With PBEsol+DMFT, we obtain for a (100)-oriented surface of Ni₂MnGa (#139) (5.6 Å thick layer) a maximum dynamically screened moment of a d shell in the paramagnetic state of 3.843 μB and a largest instantaneous d-electron local moment of 3.930 μB. With PBEsol+DMFT, we obtain for PdCrO4 (I41md) a maximum dynamically screened moment of a d shell in the paramagnetic state of 1.925 μB and a largest instantaneous d-electron local moment of 2.357 μB. Calculations on Fe₉Ge (#12) with PBEsol+DMFT yield a maximum dynamically screened moment of a d shell in the paramagnetic state of 2.242 μB and a largest instantaneous d-electron local moment of 2.562 μB. Calculations on a cobalt substitutional on manganese in TiMnCu₄In₂ (#123) (1 of 4 replaced) with PBEsol+DMFT yield a maximum dynamically screened moment of a d shell in the paramagnetic state of 3.595 μB and a largest instantaneous d-electron local moment of 3.715 μB. Calculations on a (0001) film of MoRu2 (about 13 Å thick, with Fe for the outermost Ru) with PBEsol+DMFT yield a maximum dynamically screened moment of a d shell in the paramagnetic state of 2.267 μB and a largest instantaneous d-electron local moment of 2.624 μB. With PBEsol+DMFT, we obtain for Co₄Zn (#87) a maximum dynamically screened moment of a d shell in the paramagnetic state of 0.828 μB, a largest instantaneous d-electron local moment of 1.596 μB and a quasi-particle mass in units of the bare band mass of 2.474. With PBEsol+DMFT, we obtain for Cs2CaMnF6 (Fm-3m) a maximum dynamically screened moment of a d shell in the paramagnetic state of 4.921 μB and a largest instantaneous d-electron local moment of 4.929 μB. With PBEsol+DMFT, we obtain for neutral titanium on the zinc site in Ti₂NbZn (#139) (36 atoms/cell) a maximum dynamically screened moment of a d shell in the paramagnetic state of 0.299 μB and a largest instantaneous d-electron local moment of 1.772 μB. With PBEsol+DMFT, we obtain for TiHfCN (#99) a maximum dynamically screened moment of a d shell in the paramagnetic state of 0.114 μB and a largest instantaneous d-electron local moment of 1.500 μB. Calculations on D022 VPt₃ with PBEsol+DMFT yield a maximum dynamically screened moment of a d shell in the paramagnetic state of 0.645 μB and a largest instantaneous d-electron local moment of 1.971 μB. With PBEsol+DMFT, we obtain for a (001) surface slab of Co₅Ni₂ (film thickness ~11 Å, {210}-oriented with respect to the parent cubic axes) a maximum dynamically screened moment of a d shell in the paramagnetic state of 1.662 μB, a largest instantaneous d-electron local moment of 1.892 μB and a quasi-particle mass in units of the bare band mass of 2.948. With PBEsol+DMFT, we obtain for WCr (P4/nmm) a maximum dynamically screened moment of a d shell in the paramagnetic state of 0.126 μB, a largest instantaneous d-electron local moment of 1.911 μB and a quasi-particle mass in units of the bare band mass of 1.167. With PBEsol+DMFT, we obtain for S substituting for B in Mn5B2Ge (Fmmm) (1 in 8) a maximum dynamically screened moment of a d shell in the paramagnetic state of 2.348 μB and a largest instantaneous d-electron local moment of 2.876 μB. Calculations on a tantalum substitutional on niobium in Nb₂Mn₃Ge (#194) (1 of 12 replaced) with PBEsol+DMFT yield a maximum dynamically screened moment of a d shell in the paramagnetic state of 1.322 μB and a largest instantaneous d-electron local moment of 2.376 μB. With PBEsol+DMFT, we obtain for a tungsten substitutional on titanium in Ruddlesden–Popper Sr₃Ti₂O₇ (#139) (1 of 4 replaced) a maximum dynamically screened moment of a d shell in the paramagnetic state of 0.161 μB and a largest instantaneous d-electron local moment of 1.275 μB. Calculations on a hydrogen substitutional on oxygen (next to 1 Au and 2 Mn) in MnAuO₃ (#2) (1 of 18 replaced) with PBEsol+DMFT (remark: not the ground state) yield a maximum dynamically screened moment of a d shell in the paramagnetic state of 4.763 μB and a largest instantaneous d-electron local moment of 4.788 μB. Calculations on N substituting for O (site 1 of 2) in Nb4O5 (P42/nmc) (1 in 20) with PBEsol+DMFT yield a maximum dynamically screened moment of a d shell in the paramagnetic state of 0.128 μB and a largest instantaneous d-electron local moment of 1.581 μB. Calculations on the (101) surface of YMn2Ga4 (I4/mmm) (12.1 Å film) with PBEsol+DMFT yield a maximum dynamically screened moment of a d shell in the paramagnetic state of 3.744 μB and a largest instantaneous d-electron local moment of 3.856 μB. With PBEsol+DMFT, we obtain for Mo₂GaC MAX phase a maximum dynamically screened moment of a d shell in the paramagnetic state of 0.099 μB and a largest instantaneous d-electron local moment of 1.748 μB. Calculations on a magnesium substitutional on cobalt in Heusler FeCo₂Ge (12.5% Mg substitution) with PBEsol+DMFT yield a maximum dynamically screened moment of a d shell in the paramagnetic state of 2.436 μB and a largest instantaneous d-electron local moment of 2.646 μB. Calculations on MnFe₂Al (#225) with PBEsol+DMFT (remark: not the ground state) yield a maximum dynamically screened moment of a d shell in the paramagnetic state of 2.810 μB and a largest instantaneous d-electron local moment of 3.152 μB. With PBEsol+DMFT, we obtain for Sb substituting for Fe in FeIr3 (Pm-3m) (1 in 8) a maximum dynamically screened moment of a d shell in the paramagnetic state of 1.688 μB and a largest instantaneous d-electron local moment of 2.361 μB. Calculations on Fe₂S₃N (#6) with PBEsol+DMFT yield a maximum dynamically screened moment of a d shell in the paramagnetic state of 0.985 μB, a largest instantaneous d-electron local moment of 1.763 μB and a quasi-particle mass in units of the bare band mass of 4.067. With PBEsol+DMFT, we obtain for Pb substituting for Ga in Cr2GaC MAX phase (P63/mmc) (25% Pb) a maximum dynamically screened moment of a d shell in the paramagnetic state of 0.506 μB and a largest instantaneous d-electron local moment of 2.007 μB. Calculations on a (112̄0)-oriented surface of CoWP₂ (#194) (6.5 Å thick layer) with PBEsol+DMFT yield a maximum dynamically screened moment of a d shell in the paramagnetic state of 0.138 μB, a largest instantaneous d-electron local moment of 1.364 μB and a quasi-particle mass in units of the bare band mass of 1.125. With PBEsol+DMFT, we obtain for CoCrAs₂ (#31) a maximum dynamically screened moment of a d shell in the paramagnetic state of 1.824 μB and a largest instantaneous d-electron local moment of 2.533 μB. Calculations on a (001) surface slab of ordered ScTa₀.₅Nb₀.₅Ge (film thickness ~15 Å) with PBEsol+DMFT yield a maximum dynamically screened moment of a d shell in the paramagnetic state of 0.071 μB, a largest instantaneous d-electron local moment of 1.698 μB and a quasi-particle mass in units of the bare band mass of 1.018. With PBEsol+DMFT, we obtain for ZrTi₂Al₅ (#12) a maximum dynamically screened moment of a d shell in the paramagnetic state of 0.257 μB and a largest instantaneous d-electron local moment of 1.653 μB. Calculations on a (101)-oriented surface of Ba₂TmCu₃O₆ (#123) (3.6 Å thick layer) with PBEsol+DMFT yield a maximum dynamically screened moment of a d shell in the paramagnetic state of 0.000 μB, a largest instantaneous d-electron local moment of 0.232 μB and a quasi-particle mass in units of the bare band mass of 1.000. Calculations on a (100)-oriented surface of La₂Rh₂Au (#127) (3.7 Å thick layer) with PBEsol+DMFT yield a maximum dynamically screened moment of a d shell in the paramagnetic state of 0.065 μB, a largest instantaneous d-electron local moment of 1.202 μB and a quasi-particle mass in units of the bare band mass of 1.067. Calculations on Au substituting for Cu (4-fold site) in MgCu5O8 (I-4m2) (1 in 10) with PBEsol+DMFT (remark: not the ground state) yield a maximum dynamically screened moment of a d shell in the paramagnetic state of 0.591 μB and a largest instantaneous d-electron local moment of 1.028 μB. Calculations on the (110) surface of Ta4Mn (I4/m) (5.1 Å film) with PBEsol+DMFT yield a maximum dynamically screened moment of a d shell in the paramagnetic state of 0.223 μB, a largest instantaneous d-electron local moment of 1.848 μB and a quasi-particle mass in units of the bare band mass of 1.041.